Computed values

We ran HSE06 ΔSCF on r²SCAN+rVV10 geometries on a surface O atom (bonded to H and Al, and to Si of the adsorbate; donating an H bond to I; 0.3 Å below the adsorbate-free surface's top heavy atom) beside reacted SiI4 (split into I3Si (on O) and I (with no bond to the surface)) on amorphous Al2O3 bearing 7.2 OH groups per square nanometer (coverage 0.90 per nm²) (remark: its lab check passed, but had no case like this; one small patch, and a learned potential made the glass; the surface is metastable, as it has a lower form; other products may be lower) and found that its binding energy Eb of the oxygen 1s level with respect to the vacuum level of the surface without adsorbates (calibrated to one measured line) is 538.02 eV and its O 1s core-level shift with respect to the substrate line is 2.03 eV.